compound  symmetry  case  method  result
ordered Ga0.75Al0.25P0.5Sb0.5  R3m  constrained to the Ga3AlAs2Sb2 lattice  SevenNet-0 (machine-learned potential)  lowest q = 0 optical phonon frequency ν_opt (minus sign if imaginary) 41.14 cm⁻¹
RbTlS  R3m  -  HSE06  formation energy per atom -0.75 eV atom⁻¹